Calculated properties

HSE06 hybrid DFT gives Li₂MnZrSe₄ in #10 (AFM stacking of FM (010) layers) a largest spin moment on one atom of 4.476 μB.
r2SCAN meta-GGA gives lithium hexafluoromolybdate(IV) in #149 (-1.5% equibiaxial strain in (0001), other strain components zero) a largest spin moment on one atom of 1.704 μB, an energy relative to the unstrained cell of -12.16 meV/atom and a mean in-plane stress, positive in tension of -1.988 GPa.